Calculated properties

Formula & Space group & System & Functional & Remark & Result \\
\hline
zirconium nitride (ZrN) & No. 225 & solute Ag atoms, chemical potentials bounded by the elemental phases or spontaneous vacancy formation, competing compounds not considered & PBEsol on r2SCAN geometries & the same calculation in r2SCAN missed its lab check & Q (V_Zr mechanism, equilibrium, Zr-rich, from the most stable site) 6.54 eV; Q (V_N mechanism, equilibrium, Zr-rich, from the most stable site) 3.26 eV; Q (V_Zr mechanism, equilibrium, N-rich, from the most stable site) 3.38 eV; Q (V_N mechanism, equilibrium, N-rich, from the most stable site) 11.98 eV \\
ZrB2 & P6/mmm & dissolved Ru, rich limits set by the pure elements or spontaneous vacancies, ignoring other compounds & DFT-r2SCAN & this method missed its lab check; may not be converged with the cell's size; this route is in doubt & Q (V_Zr mechanism, equilibrium, Zr-rich, from the most stable site) 10.14 eV; Q (V_Zr mechanism, equilibrium, B-rich, from the most stable site) 6.39 eV \\